Calculated properties

| crystal | space group | system | theory | result |
|---|---|---|---|---|
| BaNiO2 | Cmcm, no. 63 | - | DFT-r2SCAN | rigidity modulus 31 GPa; Young's modulus 82 GPa |
| Ba2NiSn6 | P-3m1, no. 164 | - | DFT-r2SCAN | V/N 29.2 Å^3/atom |
| potassium tetrasilicate (K2Si4O9) | P-1, no. 2 | (011) surface plane | DFT-r2SCAN | semilocal EA -0.59 eV; semilocal IP 4.54 eV |
| Zr6ON5 | P63/mcm, no. 193 | - | DFT-r2SCAN | net magnetic moment μ 0.00 μ_B/atom |